DFT results

| formula | case | theory | remark | wall energy (negative if stripes are preferred) [meV/Å] | wall width (from the steepest gradient between rows) [Å] | peak polar displacement between the walls as a share of the uniform layer's |
|---|---|---|---|---|---|---|
| uncharged 180° domain wall in an SnS-type monolayer of Ge2STe (Ge and S above, Ge and Te below) | started between two rows, two walls per 10 cells | DFT (PBEsol) | not checked against measurements; the wall may be at a saddle, and functionals differ widely | 56.36 | 4.4 | 0.99 |